Computed values

* Ge dangling bond (backed by two Ge and one Si) with P in place of the Ge near the interface of SiO2 on relaxed Si0.25Ge0.75(001), 0.5 Å into the Si0.25Ge0.75 from interface 2: HSE06 (remark: one site in one model; shallow levels aren't counted) charge state with the lowest formation energy at every Fermi level in the Si0.25Ge0.75 gap 0.00 e